Computed values

MgAl2GeAs4 (space group I-42m, No. 121)
functional: r²SCAN+rVV10
ΔHf: -0.47 eV atom⁻¹

CaBi (space group P63/mmc, No. 194)
functional: r2SCAN
volume per atom: 34.8 Å^3/atom